First-principles data

When Zr (P63/mmc) is measured, the electron–phonon coupling constant is 0.41 (hcp, by McMillan's formula, Coulomb pseudopotential taken as 0.13). According to linear response in r2SCAN, α-Zr [P63/mmc, No. 194] has an electron-phonon coupling constant λ of 0.54.

At the HSE06 level, O1 S15 Sn4 Sr12 [I-43m, No. 217] (remark: with a line 83% as strong at 172 cm⁻¹) shows a position of the strongest IR peak (HSE06) of 200 cm-1.

At the G0W0 from PBEsol level, AgTe4 [R-3m] (start: PBEsol) shows a PBEsol+G0W0 quasiparticle lifetime of electrons 2 eV above the Fermi level of 4.9 fs, an electron IMFP at 2 eV from PBEsol-based G0W0 of 2.9 nm, a PBEsol+G0W0 quasiparticle lifetime of holes 2 eV below the Fermi level of 5.6 fs, a hot-hole inelastic scattering length at 2 eV by G0W0 starting from PBEsol of 4.8 nm and an electron IMFP at 5 eV from PBEsol-based G0W0 of 1.9 nm.

According to r²SCAN, S4 W1 Zn3 [P-43m, No. 215] has a bulk modulus of 79 GPa.

At the r²SCAN level, Be3 Re1 [Pm-3m, No. 221] shows a calculated density of 9.23 g cm⁻³, a cohesive energy of 4.91 eV/atom and a density of states at the Fermi energy of 0.329 per eV per atom.

At the Boltzmann equation in PET-MAD, on a structure that the potential relaxed and DFT didn't level, O7 Si2 Zn3 [P21, No. 4] (temperature: 300) shows a MLIP-BTE ⟨κ_lat⟩ at room temperature of 6.61 W/(m·K), a κL along the highest-κL direction (BTE, MLIP, 300 K) of 8.10 W/(m·K), a smallest eigenvalue of κ_lat (ML potential, phonon BTE, T = 300 K) of 5.30 W/(m·K), a lattice thermal conductivity anisotropy ratio κ_max/κ_min at room temperature (BTE, machine-learned potential) of 1.53, a mean phonon thermal conductivity κph at room temperature for isotopically pure material (Boltzmann transport, machine-learned force field) of 6.74 W/(m·K) and an average phonon linewidth-to-frequency ratio at room temperature from the Boltzmann transport equation with a machine-learned interatomic potential of 1.30 %.

At the r2SCAN+rVV10 level, Cs1 Ga11 Sb12 [C2, No. 5] shows a calculated density of 5.47 g cm⁻³, a decomposition energy (negative if stable) of 10 meV per atom and a cohesive energy of 3.05 eV/atom.

At the r2SCAN+rVV10 level, Cs2 Pd3 Pt1 Se6 [R-3m, No. 166] shows an electron effective mass in the lightest direction of 0.49 mₑ, a largest principal value of the conduction-band effective mass tensor of 1.57 mₑ, an energy separation to the next conduction band at the CBM of 0.02 eV, a minimum energy separation to the next conduction band for states near the CBM of 0.00 eV, an energy of the lowest opposite-spin conduction state above the conduction band minimum of 0.00 eV and an effective hole mass mh* along the direction of smallest mass of 1.79 mₑ.

At the r²SCAN level, GdRuZnB6 [Pbam] shows a formation energy of -0.39 eV/atom.

According to r²SCAN, TiRu4BeSi2 [I41/amd] has a frequency increase Δω of the highest Raman mode on a linear contraction of 1% of 22.5 cm-1.

According to r²SCAN, Ge1 Li1 S2 [R-3m, No. 166] has a magnetization M of 0.00 μB per atom.

At the r²SCAN level, the (0001) facet of B3 Re1 [P-6m2, No. 187] shows a surface energy of 3.18 J m⁻².

According to HSE06, Lu2GeI2 [R-3m] has a calculated energy gap of 0.58 eV.

At the HSE06 level, Al2 Ga1 P3 [Cc, No. 9] shows a calculated smallest direct gap of 2.63 eV.

According to r²SCAN, Ca1 In1 La1 Li4 Te2 [P4/nmm, No. 129] has a formation energy of -0.88 eV/atom.

At the r2SCAN's bands fitted to HSE06's (with spin-orbit coupling) level, hexagonal InGaO3 [P63/mmc, No. 194] (temperature: 300, bands: hse06, carriers: electrons, doping: 19) shows a HSE06+SOC band gap of the bands used of 3.28 eV.

At the r²SCAN level, La1 Si8 Sr3 [P-4m2, No. 115] (spin-orbit: if heavy) shows a logarithmic average phonon frequency ω_log in r2SCAN, including any spin-orbit correction of 21.4 meV, a r2SCAN London penetration depth λL in the clean limit, including any SOC correction of 71 nm, a ξ0 (clean limit, r2SCAN + any SOC correction) of 1102 nm and an electron–phonon coupling constant times mean square phonon energy (r2SCAN, including any spin–orbit correction) of 300 meV².

At the phonons alone in r2SCAN, at 300 K level, Ni3CdZn2Al12 [P4/mmm] (spin-orbit: if heavy) shows a r2SCAN electron-phonon resistivity at room temperature, SOC-corrected where applicable of 7.59 μΩ-cm and a r2SCAN electron mean free path at room temperature, including any spin-orbit correction of 18.0 nm.

At the HSE06 level, La3Bi2ThHO3 [Pmm2] shows a magnetization M of 0.00 μB per atom.

According to r²SCAN, F1 Mo2 O3 [P21, No. 4] has a formation energy of -2.10 eV/atom.

According to r²SCAN, delafossite LaCuO2 [R-3m, No. 166] has a formation energy of -2.47 eV/atom.

According to r²SCAN, the (01-12) facet of As2 O9 Te2 [R-3c, No. 167] has a surface energy of 0.68 J m⁻².

At the r²SCAN level, Ga6 Mg5 O14 [Pmma, No. 51] shows a magnetization M of 0.00 μB per atom.

According to HSE06, As1 Bi1 Cd1 Cs2 Sr1 [P4/nmm, No. 129] has a calculated energy gap of 0.00 eV.

According to r²SCAN, Co1 S4 Zn3 [I-42m, No. 121] has a magnetization M of 0.00 μB per atom.

According to r2SCAN+rVV10, the (-111) facet of (C2H6)(CH4)(HCl)2(PBrF2) [P1, No. 1] (remark: perhaps lowered by a distortion) has a surface energy of 0.09 J m⁻².

According to PBEsol, Al3 Be1 [Pm-3m, No. 221] has a bulk modulus of 91 GPa.

According to phonons at Γ and the response to a field (r2SCAN+rVV10), Pb2SnGeTe4 [Cm] (temperature: 600, bands: hse06, carriers: electrons, doping: 19) has an ε_static as supplied to AMSET of 163.2 and an effective polar optical phonon energy ħω_po of 16 meV.

According to r²SCAN, Nd1 Pd1 Sn1 [P-62m, No. 189] has an average volume per atom of 23.1 Å3/atom.

At the r2SCAN+rVV10 level, CsAu2 [Pmma] shows a magnetization M of 0.00 μB per atom.

At the r2SCAN+U level, TlTiVO5 [P212121] shows a calculated energy gap of 2.30 eV.

At the r²SCAN level, Hg1 K1 Sb1 Te3 [P21/c, No. 14] shows a modulus of rigidity of 9 GPa and a Young's modulus of 22 GPa.